Computed values

compound, symmetry, case, theory, result
ZrTi3O8, C222, +0.8% biaxial strain in the (010) plane, GFN1-xTB (tight binding), "energy relative to the unstrained cell 0.839 meV/atom; mean in-plane stress, positive in tension 1.562 GPa"
Cs5Sr2As3, I4/mmm, "under biaxial strain of +1.5% in the (100) plane, other dimensions fixed", WC, "energy relative to the unstrained cell 2.519 meV/atom; mean in-plane stress, positive in tension 0.647 GPa"
Zr2In3Al3, P-4m2, +1.5% strain applied along the [001] axis, PET-OMAD-S (machine-learned potential), "energy relative to the unstrained cell 0.741 meV/atom; uniaxial stress, positive in tension 0.727 GPa"
Ca2Cu6P5, I4/mmm, "biaxial ε∥ = +2%, (001) plane", PET-OMat-S (machine-learned potential), "energy relative to the unstrained cell 5.074 meV/atom; mean in-plane stress, positive in tension 2.608 GPa"